First-principles data

When Ta/BeTe (001) is calculated with r2SCAN with HSE06 band edges (remark: this method failed a lab check: a barrier's change between two contacts on one III–V crystal; this method failed a lab check: a barrier's change between two nitrides or other such compounds on Si or Ge), the electron Schottky barrier is 2.22 eV and the hole Schottky barrier is 0.185 eV.

When Pb (001)/bixbyite-structured In2O3 (110) is calculated with r2SCAN+rVV10 with HSE06 band edges, the electron Schottky barrier is -0.209 eV.

When Y3Si5 on AlGaAs2(001) is calculated with r2SCAN with HSE06 band edges (remark: this method failed a lab check: a barrier's change between two contacts on one III–V crystal; this method failed a lab check: a barrier's change between two nitrides or other such compounds on Si or Ge), the electron Schottky barrier is 0.598 eV and the hole Schottky barrier is 1.14 eV.

We ran r2SCAN+rVV10 with HSE06 band edges on AlInP2 (112) [zincblende (110)] with an YSi (001) overlayer (remark: this method failed a lab check: a barrier's change between two metals on one substrate) and found that its electron Schottky barrier is 1.30 eV and its hole Schottky barrier is 0.886 eV.

We ran r2SCAN+rVV10 with HSE06 band edges on the CoSi2 (111)–1L-MoTe2 interface (remark: this method failed a lab check: a barrier's change between two contacts, against spectra) and found that its electron Schottky barrier is 1.13 eV and its hole Schottky barrier is 0.246 eV.

We ran r2SCAN+rVV10 with HSE06 band edges on CaTiO3 (010) with a Ta (110) overlayer, fit 4 (remark: this method failed a lab check: a barrier's change between two metals on one substrate) and found that its electron Schottky barrier is 0.248 eV and its hole Schottky barrier is 3.68 eV.

When the P2O5/GaN insulator-semiconductor interface is calculated with r2SCAN with hybrid band edges (remark: a learned potential made the glass; this method failed a lab check: barrier for electrons), the conduction band offset E_c(P2O5) − E_c(GaN) is 5.25 eV.

When Pr2O2Se (01-11) with an Ag3Sn (100) overlayer is calculated with r2SCAN+rVV10 with HSE06 band edges (remark: this method failed a lab check: a barrier's change between two metals on one substrate; 4f levels left out), the electron Schottky barrier is 1.18 eV and the hole Schottky barrier is 1.82 eV.

When the Sc (0001)–1L-antimonene interface is calculated with r2SCAN+rVV10 with HSE06 band edges (remark: the sheet didn't stay whole; this method failed a lab check: a barrier's change between two contacts, against spectra), the electron Schottky barrier is 1.07 eV and the hole Schottky barrier is 0.403 eV.

We ran r2SCAN+rVV10 with HSE06 band edges on Pm-3m SrMg(111) on P-3m1 TiS2(0001) (remark: this method failed a lab check: a barrier's change between two metals on one substrate) and found that its electron Schottky barrier is 0.238 eV and its hole Schottky barrier is 0.377 eV.

When Cu2CdSiS4 (010) with an Au (110) overlayer is calculated with r2SCAN+rVV10 with HSE06 band edges (remark: this method failed a lab check: a barrier's change between two metals on one substrate), the electron Schottky barrier is 1.16 eV and the hole Schottky barrier is 1.19 eV.

We ran r2SCAN+rVV10 with HSE06 band edges on ZnTe (100) with a PaAs2 (001) overlayer (remark: this method failed a lab check: a barrier's change between two metals on one substrate) and found that its electron Schottky barrier is 1.77 eV and its hole Schottky barrier is 0.264 eV.

When PbSb2O6 (10-11) with a W2C (010) overlayer is calculated with r2SCAN+rVV10 with HSE06 band edges (remark: this method failed a lab check: a barrier's change between two metals on one substrate), the electron Schottky barrier is 0.465 eV and the hole Schottky barrier is 2.75 eV.

We ran r2SCAN+rVV10 with HSE06 band edges on Fm-3m NbN(100) on P4/nmm SnO(001) (remark: this method failed a lab check: a barrier's change between two metals on one substrate) and found that its electron Schottky barrier is -0.267 eV and its hole Schottky barrier is 0.510 eV.

We ran r2SCAN+rVV10 with HSE06 band edges on the VSe2–1L-WSi2N4 interface (remark: this method failed a lab check: a barrier's change between two contacts, against spectra) and found that its electron Schottky barrier is 2.17 eV and its hole Schottky barrier is 0.524 eV.

We ran r2SCAN+rVV10 with HSE06 band edges on the W (100)–1L-PtTe2 interface (remark: the sheet didn't stay whole; this method failed a lab check: a barrier's change between two contacts, against spectra) and found that its electron Schottky barrier is 1.26 eV and its hole Schottky barrier is -0.605 eV.

When the Al (100)–1L-phosphorene interface is calculated with r2SCAN+rVV10 with HSE06 band edges (remark: this method failed a lab check: a barrier's change between two contacts, against spectra), the electron Schottky barrier is 0.468 eV and the hole Schottky barrier is 1.05 eV.

When Fd-3m Bi2Ir2O7(110) on P-4m2 InGaAs2(100) [zincblende (110)] is calculated with r2SCAN+rVV10 with HSE06 band edges (remark: this method failed a lab check: a barrier's change between two metals on one substrate), the electron Schottky barrier is 0.206 eV and the hole Schottky barrier is 0.353 eV.

When CaO (100) with a Na (100) overlayer is calculated with r2SCAN+rVV10 with HSE06 band edges (remark: this method failed a lab check: a barrier's change between two metals on one substrate), the electron Schottky barrier is 1.63 eV and the hole Schottky barrier is 3.68 eV.

When P6/mmm ZrB2(0001) on P63/mmc GaSe(0001) is calculated with r2SCAN+rVV10 with HSE06 band edges (remark: this method failed a lab check: a barrier's change between two metals on one substrate), the electron Schottky barrier is 1.00 eV and the hole Schottky barrier is 0.793 eV.

We ran r2SCAN+rVV10 with HSE06 band edges on the Ga (010)–1L-SnSe2 interface (remark: the sheet didn't stay whole; this method failed a lab check: a barrier's change between two contacts, against spectra) and found that its electron Schottky barrier is 0.324 eV and its hole Schottky barrier is 1.11 eV.

When SiSe2 (010) with a CuAl (001) overlayer is calculated with r2SCAN+rVV10 with HSE06 band edges (remark: this method failed a lab check: a barrier's change between two metals on one substrate), the electron Schottky barrier is 0.451 eV and the hole Schottky barrier is 2.21 eV.

When La2Zr2O7 (110) with a Pb (110) overlayer is calculated with r2SCAN+rVV10 with HSE06 band edges (remark: this method failed a lab check: a barrier's change between two metals on one substrate), the electron Schottky barrier is 1.71 eV and the hole Schottky barrier is 3.84 eV.

We ran r2SCAN+rVV10 with HSE06 band edges on Cu3NbSe4 (110) with a Pt (100) overlayer, fit 4 (remark: this method failed a lab check: a barrier's change between two metals on one substrate) and found that its electron Schottky barrier is 0.909 eV and its hole Schottky barrier is 1.24 eV.

When AlF3 (0001) with a TiSe2 (0001) overlayer is calculated with r2SCAN+rVV10 with HSE06 band edges (remark: this method failed a lab check: a barrier's change between two metals on one substrate), the electron Schottky barrier is 1.93 eV and the hole Schottky barrier is 8.82 eV.

When monolayer ZrS3 on HfSiS is calculated with r2SCAN+rVV10 with HSE06 band edges (remark: this method failed a lab check: a barrier's change between two contacts, against spectra), the electron Schottky barrier is 0.162 eV and the hole Schottky barrier is 1.86 eV.

When Sr2GeSe4 (010) with a VH2 (110) overlayer is calculated with r2SCAN+rVV10 with HSE06 band edges (remark: this method failed a lab check: a barrier's change between two metals on one substrate), the electron Schottky barrier is 0.442 eV and the hole Schottky barrier is 2.19 eV.

When SiO2 (101) (P4_12_12) with a Pt (111) overlayer is calculated with r2SCAN+rVV10 with HSE06 band edges (remark: this method failed a lab check: a barrier's change between two metals on one substrate), the electron Schottky barrier is 3.85 eV and the hole Schottky barrier is 3.70 eV. Measurements on Pt on SiO2 (amorphous) find a Schottky barrier for electrons of 4.5 eV (film, metal-SiO2-Si(100) tunnel diodes, oxide 2-4 nm, mean value, C-V curves).

We ran r2SCAN with hybrid band edges on the Y0.7Ti0.3O1.65/GaN insulator-semiconductor interface (remark: a learned potential made the glass; this method failed a lab check: barrier for electrons) and found that its conduction band offset E_c(Y0.7Ti0.3O1.65) − E_c(GaN) is 1.31 eV.

We ran r2SCAN+rVV10 with HSE06 band edges on the 1T-TaSe2–1L-GaS interface (remark: this method failed a lab check: a barrier's change between two contacts, against spectra) and found that its electron Schottky barrier is 1.41 eV and its hole Schottky barrier is 1.86 eV.

When LaSF (001) with an Au (100) overlayer is calculated with r2SCAN+rVV10 with HSE06 band edges (remark: this method failed a lab check: a barrier's change between two metals on one substrate), the electron Schottky barrier is 0.0131 eV and the hole Schottky barrier is 2.34 eV.

When WO3 (001) with an YRh2 (100) overlayer is calculated with r2SCAN+rVV10 with HSE06 band edges (remark: this method failed a lab check: a barrier's change between two metals on one substrate), the electron Schottky barrier is -0.825 eV and the hole Schottky barrier is 2.49 eV.